DFT results

Calculations on L12 LaPd3 in Pm-3m with SevenNet-0 (machine-learned potential) yield an energy of formation of -0.8 eV per atom.
Calculations on the (11-20) facet of trigonal GaAlNAs in P3m1 (3.6 Å thick film) with GGA-PBEsol yield a mean distance to the nearest neighbour of 1.960 Å, a distance between the film's outermost nuclei of 2.903 Å and a shortest distance between two atoms of 1.801 Å.